Simulation summary

PET-OMat-S (machine-learned potential) run on Ti-Ir-Pd compound Ti4IrPd (P4/mmm) (remark: without LO-TO splitting) finished: maximum zone-center phonon frequency (no LO-TO splitting) = 336 cm^-1
PBEsol run on tantalum bismuth oxide TaBiO5 (C2/c) (remark: without LO-TO splitting) finished: maximum zone-center phonon frequency (no LO-TO splitting) = 892 cm^-1
r2SCAN run on cesium silver chloride CsAgCl2 (P4/nmm) (remark: without LO-TO splitting) finished: maximum zone-center phonon frequency (no LO-TO splitting) = 219 cm^-1
MACE-MPA-0 (machine-learned potential) run on Cd2Zn3SSe4 (R3m) (remark: without LO-TO splitting) finished: maximum zone-center phonon frequency (no LO-TO splitting) = 293 cm^-1
PBEsol run on Eu2Co4AsP3 (Amm2) (remark: without LO-TO splitting) finished: maximum zone-center phonon frequency (no LO-TO splitting) = 382 cm^-1
LDA run on Mo2GaC MAX phase (P63/mmc), +2% biaxial strain in the (0001) plane (remark: without LO-TO splitting) finished: maximum zone-center phonon frequency (no LO-TO splitting) = 618 cm^-1
HSE12 run on digallium pentatelluride (Ga2Te5) (I4/m) (remark: without LO-TO splitting) finished: maximum zone-center phonon frequency (no LO-TO splitting) = 240 cm^-1
HSE06 run on Y2C3N6 (C2/m), -4.5% biaxial strain in the (001) plane (remark: without LO-TO splitting) finished: maximum zone-center phonon frequency (no LO-TO splitting) = 2161 cm^-1
PET-OMat-S (machine-learned potential) run on ScNi2P2 (P-3m1) (remark: without LO-TO splitting) finished: maximum zone-center phonon frequency (no LO-TO splitting) = 373 cm^-1
PBEsol run on In3AlSe6 (R3), -0.75% biaxial strain in the (0001) plane (remark: without LO-TO splitting) finished: maximum zone-center phonon frequency (no LO-TO splitting) = 270 cm^-1
LDA run on sodium copper carbide NaCuC2 (P4/mmm) (remark: without LO-TO splitting) finished: maximum zone-center phonon frequency (no LO-TO splitting) = 2016 cm^-1
PBEsol run on Hf-Zr-V compound HfZrV10 (C2/m), +1.6% biaxial strain in the (001) plane (remark: without LO-TO splitting) finished: maximum zone-center phonon frequency (no LO-TO splitting) = 271 cm^-1
r2SCAN run on calcium copper fluoride CaCuF6 (R-3), +1.6% biaxial strain in the (0001) plane, other dimensions held (remark: without LO-TO splitting) finished: maximum zone-center phonon frequency (no LO-TO splitting) = 566 cm^-1
PET-OMat-S (machine-learned potential) run on Cd2Pb2P3Sb (C2), on the lattice of Cd2Sn2P3Sb (remark: without LO-TO splitting) finished: maximum zone-center phonon frequency (no LO-TO splitting) = 296 cm^-1
PBEsol run on strontium titanium fluoride SrTiF5 (C2/c), at 3 GPa (remark: without LO-TO splitting) finished: maximum zone-center phonon frequency (no LO-TO splitting) = 584 cm^-1
PBEsol run on In4AlN2As3 (R3m) (remark: without LO-TO splitting) finished: maximum zone-center phonon frequency (no LO-TO splitting) = 677 cm^-1
PET-OMAD-S (machine-learned potential) run on PbMgSSe (P-4m2) (remark: without LO-TO splitting) finished: maximum zone-center phonon frequency (no LO-TO splitting) = 304 cm^-1
PBEsol run on ZnAl4As4S (R3m), +1.6% biaxial strain in the (0001) plane (remark: without LO-TO splitting) finished: maximum zone-center phonon frequency (no LO-TO splitting) = 438 cm^-1
r2SCAN+D4 run on Li6PO5I (F-43m) (remark: without LO-TO splitting) finished: maximum zone-center phonon frequency (no LO-TO splitting) = 1022 cm^-1
HSE06 run on CaF2-type nickel disilicide (remark: without LO-TO splitting) finished: maximum zone-center phonon frequency (no LO-TO splitting) = 334 cm^-1
PET-OMAD-S (machine-learned potential) run on Ba-Ga-Bi compound BaGaBi (P3m1) (remark: without LO-TO splitting) finished: maximum zone-center phonon frequency (no LO-TO splitting) = 145 cm^-1
r2SCAN run on tetragonal YC2 (I4/mmm), -1% biaxial strain in the (001) plane (remark: without LO-TO splitting) finished: maximum zone-center phonon frequency (no LO-TO splitting) = 1675 cm^-1
HSE06 run on Mg-Ag-Al compound MgAgAl4 (C2/m), +0.8% biaxial strain in the (001) plane (remark: without LO-TO splitting) finished: maximum zone-center phonon frequency (no LO-TO splitting) = 315 cm^-1
r2SCAN run on Sc6Cu4AlIn (I4/mmm) (remark: without LO-TO splitting) finished: maximum zone-center phonon frequency (no LO-TO splitting) = 276 cm^-1